When Pd₆PtSi (R-3, #148) is calculated with r²SCAN, the volume is 15.2 Å³ per atom.
We ran r²SCAN on ordered Cs₀.₅Rb₁.₅ZnH₄ (P-3m1, #164) and found that its volume is 21.5 Å³ per atom.
When SrPd₂GaGe (P4/nmm, #129) is calculated with r²SCAN, the unscreened plasma energy of free electrons is 5.19 eV, the least unscreened plasma energy over polarisations is 4.30 eV, the lowest plasmon is 12.67 eV, the plasmonic quality −ε1/ε2 at 633 nm is 1.1, the sunlight absorbed by an opaque piece is 29 % and the daylight through a 10 nm film is 43 %.
When Y₂FeIr₄Ge₃ (P-4m2, #115) is calculated with r²SCAN, the mean Bader basin volume (Y) is 14.9 Å³, the mean Bader basin volume (Fe) is 12.0 Å³, the mean Bader basin volume (Ir) is 22.5 Å³ and the mean Bader basin volume (Ge) is 14.4 Å³.
We ran r2SCAN+U on BaCo(CO₃)₂ (P-1, #2) and found that its hole mass (at 4° from b) is 2.8 m_e, its hole mass (at 2° from the normal to the bc plane) is 5.3 m_e and its hole mass (at 16° from the normal to the ab plane) is 29 m_e.
We ran r2SCAN+U on Na₄CrO₄ (P-1, #2) and found that its Curie Weiss temperature is 1.8 K.
When Sc₂Ti₂Sn₂O (I4/mmm, #139) is calculated with r²SCAN, the quadrupole coupling size (Ti) is 11.5 MHz, the highest NQR line (Ti) is 2.34 MHz, the field gradient Vzz (Sn) is -2.53 ×10²¹ V/m², the field gradient's asymmetry (Sn) is 0.66, the field gradient Vzz (O) is 0.83 ×10²¹ V/m² and the field gradient's asymmetry (O) is 0.96.
We ran r2SCAN + spin-orbit coupling on Ba2SeS (Pmmn) and found that its valence spin splitting is 0.00 meV, its valence spin splitting coefficient α is 0.00 eV Å, its conduction spin splitting is 0.00 meV and its conduction spin splitting coefficient α is 0.00 eV Å.
We ran r²SCAN on BaSr₂Pd₂ (P4/mbm, #127) and found that its interband ε2 (0.5 eV) is 39, its interband ε2 (0.75 eV) is 29, its interband ε2 (1 eV) is 28, its interband ε2 (1.25 eV) is 25, its interband ε2 (1.5 eV) is 19 and its interband ε2 (2 eV) is 15.
When Nb3GaN (Cmcm) is calculated with r²SCAN, the nearest neighbours (Nb–N) is 2.14 Å and the nearest neighbours (Nb–Ga) is 2.66 Å.
When Ni₃Cu₄Zn (C2/m, #12) is calculated with r²SCAN, the nearest neighbours (Cu–Cu) is 2.48 Å, the nearest neighbours (Ni–Ni) is 2.48 Å and the nearest neighbours (Ni–Zn) is 2.48 Å.
We ran r²SCAN on Y₂RhCu (Fm-3m, #225) and found that its plasma frequency is 5.49 eV, its rms Fermi velocity is 6.18 ×10⁵ m/s and its resistivity times mean free path is 10.5 ×10⁻¹⁶ Ω m².
We ran r2SCAN+rVV10 on KSrCuBr₄ (P2₁/m, #11) and found that its hole mass (along b) is 1.1 m_e, its hole mass (at 5° from the normal to the bc plane) is 14 m_e and its hole mass (at 5° from c) is 38 m_e.
When Ca₂MgSi₂ (C2/m, #12) is calculated with r²SCAN, the formation energy is -0.48 eV per atom.
We ran r2SCAN+rVV10 on CuIn₂Se₄ (C2/m, #12) and found that its field gradient Vzz (Cu) is -2.87 ×10²¹ V/m², its field gradient's asymmetry (Cu) is 0.14, its quadrupole coupling size (Cu) is 15.3 MHz, its highest NQR line (Cu) is 7.67 MHz, its field gradient Vzz (In) is -10.1 ×10²¹ V/m² and its field gradient's asymmetry (In) is 0.18.
We ran r2SCAN+rVV10 on K5ZnO2Te (P4/mmm) and found that its states at Fermi level with spin-orbit coupling is 0.10 per eV per atom.